Computed values

compound & symmetry & case & functional & result \\
\hline
ZrTi$_{3}$Fe$_{8}$ & P-4m2, tetragonal & double counting: fixed, kelvin: 600 & PBEsol+DMFT at 600 K with a fixed double counting, paramagnetic & DMFT bandgap E$_{g}$ in the PM phase 0.0 eV; mass enhancement m*/m from DFT+DMFT 2.0; DMFT electronic specific heat coefficient per formula unit 121.1 mJ/(mol K²); maximum persistent local moment μ$_{loc}$ (one Cartesian component, paramagnetic DMFT) 0.9 μ_B; maximum DMFT instantaneous local moment √⟨m_z²⟩ 2.01 μ_B \\
HBSO5 & I212121 & - & PBE & D$_{calc}$ 2.27 g/cm^3; decomposition energy (negative if stable) 61 meV atom⁻¹; cohesive energy 4.85 eV/atom \\
NiCr(BO$_{3}$)$_{2}$ & R-3, rhombohedral & element: Li & r2SCAN+U & average binding energy of interstitial Li 3.85 eV/atom; mean lithium intercalation potential 3.85 V; volume expansion upon Li insertion 10.5 %; E$_{hull}$ of the Li-filled phase (that phase excluded from the hull) 6 meV atom⁻¹ \\
Li$_{3}$MgOsO$_{5}$ & C2/c, monoclinic & - & r2SCAN & largest atomic magnetic moment 1.38 μ_B; saturation magnetic polarisation J$_{s}$ 0.39 T \\
Sr$_{2}$MnAlO$_{5}$ & Pnma, orthorhombic & - & r2SCAN+U & E$_{f}$ -2.98 eV/atom \\
CsVO2F2 & Amm2 & - & HSE06 & computed band-gap energy 3.82 eV \\
BaRhSi & P2$_{1}$3, cubic & - & optB86b-vdW & volume per atom 24.1 A^3/atom \\
GdNi$_{3}$IrB & Cmm2, orthorhombic & - & r2SCAN & magnetic moment per atom 1.15 Bohr magnetons per atom \\